Computed values

LDA gives a (11$\bar{2}$0)-oriented surface of ordered Cd$_{0.75}$Zn$_{0.25}$Se (#156) (10.5 Å film) (remark: doubtful: it includes the strain energy of another functional's geometry) a surface energy of 0.37 J/m2.
GGA-PBE gives a (11$\bar{2}$0)-oriented surface of MnHgSSe (#156) (8.3 Å film) (remark: doubtful: it includes the strain energy of another functional's geometry) a surface energy of 0.25 J/m2.
GGA-PBE predicts that a (10$\bar{1}$0)-oriented surface of ω-titanium (16.7 Å film) has a surface energy of 2.09 J/m2. In the lab, Ti (phase not stated) shows a mean surface energy of 1.69 J/m² (at the melting point).
GGA-PBE predicts that the (010) surface of In2ScAlN4 (Cm) (6.9 Å film) has a surface energy of 1.30 J/m2.